Computed values

## molybdenum [#229], randomly distributed Ru_Mo substitutional defects, 6.0 defects per 100 lattice sites
GGA-PBEsol results
typical distance from Ru to the nearest Ru: 3.13 Å
typical distance from Ru to the nearest Mo: 2.67 Å
typical distance from Mo to the nearest Mo: 2.68 Å

## titanium disilicide [#70], randomly distributed Ru_Ti substitutional defects, 11.9 defects per 100 lattice sites, i.e. 36% of the Ti sublattice
GGA-PBEsol results
typical distance from Ru to the nearest Ru: 3.19 Å
typical distance from Ru to the nearest Ti: 3.13 Å
typical distance from Ru to the nearest Si: 2.48 Å
typical distance from Ti to the nearest Ti: 3.13 Å
typical distance from Ti to the nearest Si: 2.52 Å
typical distance from Si to the nearest Si: 2.48 Å